bare C54-TiSi2(001) versus amorphous SiO2 with 4.1 OH per nm², initial uptake of MoOCl4 with no inhibitor, precursor at 10 Pa; transition-state theory on optB88-vdW//r²SCAN+rVV10 (no better than guessing on published processes) (remark: r2SCAN+rVV10 missed its lab check on sticking probabilities; first steps on ideal surfaces, not a film's selectivity; one patch of a glass that a learned potential made; the slab has a lower form; this approach missed its lab check on selectivity; uptake on TiSi2(001) may be too high); base-10 logarithm of the TiSi₂(001)-to-SiO₂ uptake rate ratio at 250 °C 1.1; base-10 logarithm of the TiSi₂(001)-to-SiO₂ uptake rate ratio at 400 °C 1.9; base-10 logarithm of the TiSi₂(001)-to-SiO₂ uptake rate ratio at 550 °C 2.4